Computed values

ε-Fe2N-type tungsten hemicarbide, neutral tungsten vacancy, cell size N_atoms = 27 by SCAN => density of electronic states g(E) within roughly 0.4 eV on either side of the Fermi level 0.452 states/eV per atom
(11-20) TiZrN2 surface [P-6m2, #187], slab thickness = 9.1 Å by DFT (PBE) => density of electronic states g(E) within roughly 0.2 eV on either side of the Fermi level 0.523 states/eV per atom